Computed values

* NbRu2RhAl2(110) slab (P4mm), 6.5 Å film: GGA-PBEsol work function 4.73 eV
* Fe3PtNi3 (I4mm), (100) surface, 5.1 Å film: GGA-PBEsol (remark: doubtful: the cells may differ in a second way, such as a distortion that only some of them made, so their differences needn't come from the stated change) work function 4.63 eV
* Hf3Zn2In, (101)-cut slab, about 12 Å thick ({301} on the underlying tetragonal axes), with Al for the outermost Zn: HSEsol work function 4.05 eV
* Sc2Ni2Si(010) slab (C2/c), 7.5 Å film: AM05 work function 3.03 eV
* LaZn4(110) slab (Cmcm), 5.3 Å film: HSE work function 3.49 eV
* TiV2C2(010) slab (Immm), 8.0 Å film: optB86b-vdW work function 4.26 eV
* Hf3ZrCN2 (R3m), (11-20) surface, 6.4 Å film: GGA-PBEsol work function 3.40 eV
* VMoSi(10-10) slab (P-62m), 17.2 Å film: DFT-LDA work function 4.95 eV
* Sc6PdSi2(10-10) slab (P-62m), 12.6 Å film: r²SCAN work function 2.86 eV
* La2PdNiCu(010) slab (P21/m), 4.1 Å film: HSE work function 2.54 eV
* Rh4Pt(100) slab (I4/m), 9.0 Å film: r2SCAN+SOC work function 4.82 eV
* Ta2MnFe (P4/mmm), (110) surface, 6.4 Å film: GGA-PBEsol work function 4.70 eV
* CaBSi(11-20) slab (P-6m2), 10.6 Å film: r2SCAN+rVV10 work function 3.47 eV
* InAuSb2 (P3m1), (11-20) surface, 4.3 Å film: r2SCAN+D4 work function 4.96 eV
* Zr3TiN4 (I4/mmm), (100) surface, 9.0 Å film: HSE work function 1.95 eV
* Ta5Rh (Cmmm), (010) surface, 6.8 Å film: MS-PBEl work function 4.66 eV